vanadium tungsten selenide VW3Se8 (Pmm2, no. 25) by LDA → density of states within about 0.4 eV of the Fermi level 0.327 states/eV per atom
Ca-La-Ni compound Ca3LaNi8 (R3m, no. 160), neutral point defect V_Ca (next to 1 Ca, 3 La and 12 Ni), 36-atom cell by HSEsol → density of states within about 0.4 eV of the Fermi level 0.437 states/eV per atom
TaWMo3S10 (Cm) by rVV10 → density of states within about 0.4 eV of the Fermi level 0.256 states/eV per atom
TaHf2Se3Te3 (P3m1, no. 156), neutral point defect V_Te (site 1 of 3), 36-atom cell by rVV10 → density of states within about 0.4 eV of the Fermi level 0.475 states/eV per atom
rock-salt ZrN (Fm-3m), Rh substituting for Zr, 1 in 16 by PBEsol → density of states within about 0.4 eV of the Fermi level 0.313 states/eV per atom
Nb5Ge3 (P63/mcm), neutral Ge interstitial, 32-atom cell by AM05 → density of states within about 0.4 eV of the Fermi level 0.614 states/eV per atom
francium molybdenum chloride Fr2MoCl6 (Fm-3m, no. 225), neutral point defect V_Cl, 36-atom cell by PBEsol → density of states within about 0.4 eV of the Fermi level 0.445 states/eV per atom, spin polarisation near the Fermi level 99.93 %, net spin moment of the cell 9 μB, largest spin moment on one atom 1.600 μB
titanium silver carbide Ti4AgC3 (P63/mmc, no. 194) by HSE12 → density of states within about 0.4 eV of the Fermi level 0.261 states/eV per atom
V-Ag compound V3Ag2 (I4/mmm, no. 139), point defect Fe_V (8-fold site), 1 in 15 by HSE06 → density of states within about 0.4 eV of the Fermi level 0.580 states/eV per atom
hafnium zirconium tantalum selenide HfZrTa2Se8 (Cm, no. 8) by mBEEF → density of states within about 0.4 eV of the Fermi level 0.389 states/eV per atom
tantalum aluminum germanide Ta4AlGe (P4/mcc, no. 124), point defect Ti_Ta, 1 in 16 by PBEsol → density of states within about 0.4 eV of the Fermi level 0.610 states/eV per atom
zirconium tungsten molybdenum sulfide ZrWMo2S8 (P-6m2, no. 187), point defect As_S (site 1 of 4), 1 in 24 by HSE06+D3(BJ) (remark: doubtful: the cells may differ in a second way, such as a distortion that only some of them made, so their differences needn't come from the stated change) → density of states within about 0.4 eV of the Fermi level 0.114 states/eV per atom
Y4RuNi3 (P4/mmm), neutral Ni vacancy (site 1 of 2), 32-atom cell by HSE06 → density of states within about 0.4 eV of the Fermi level 0.468 states/eV per atom
Mg-Y-Ag compound MgY2Ag5 (I4/mmm, no. 139) by PBEsol → density of states within about 0.4 eV of the Fermi level 0.554 states/eV per atom
copper aluminum phosphide Cu5AlP (P4/mmm, no. 123), point defect Se_P, 1 in 4 by r²SCAN-L → density of states within about 0.4 eV of the Fermi level 0.323 states/eV per atom
Hf-Zr compound Hf2Zr7 (P-62m, no. 189) by rVV10 → density of states within about 0.4 eV of the Fermi level 1.164 states/eV per atom
Ni-Ag-Sn compound NiAg11Sn4 (Pmm2, no. 25), point defect Au_Ag (site 1 of 7), 1 in 22 by r²SCAN+SOC → density of states within about 0.4 eV of the Fermi level 0.320 states/eV per atom
tantalum niobium antimonide Ta2NbSb (P42/mmc, no. 131), point defect Mo_Nb, 1 in 8 by HSE06 → density of states within about 0.4 eV of the Fermi level 0.308 states/eV per atom
Zr2PtGa3 (P63/mmc), neutral Zr vacancy, 36-atom cell by PBEsol → density of states within about 0.4 eV of the Fermi level 0.699 states/eV per atom
Ca-Mg-Ag compound Ca4MgAg5 (P4/mmm, no. 123), point defect Sr_Ca (8-fold site), 1 in 16 by PBEsol → density of states within about 0.4 eV of the Fermi level 0.555 states/eV per atom
Pt-In compound Pt3In7 (Im-3m, no. 229), point defect Bi_In (4-fold site), 1 in 28 by PBEsol → density of states within about 0.4 eV of the Fermi level 0.245 states/eV per atom
rock-salt NbC (Fm-3m, no. 225) by r²SCAN+D3(BJ)-ATM → density of states within about 0.4 eV of the Fermi level 0.366 states/eV per atom
La-Ir-Al compound LaIrAl2 (R3m, no. 160), point defect Ni_Ir, 1 in 16 by PBEsol → density of states within about 0.4 eV of the Fermi level 0.671 states/eV per atom
hafnium titanium copper telluride Hf3Ti3CuTe2 (P-62m, no. 189) by HSE06 → density of states within about 0.4 eV of the Fermi level 0.429 states/eV per atom, energy of mixing from Hf6CuTe2 and Ti6CuTe2 in the P-62m structure 58.78 meV/atom